First-principles data

Within r2SCAN meta-GGA, orthorhombic InAl₃As₄ [Pmm2] is found to have a volume of 24.1 Å³ per atom.
cubic NiCuAl₂ [Fm-3m] was studied in r2SCAN meta-GGA, where its formation energy equals -0.47 eV per atom.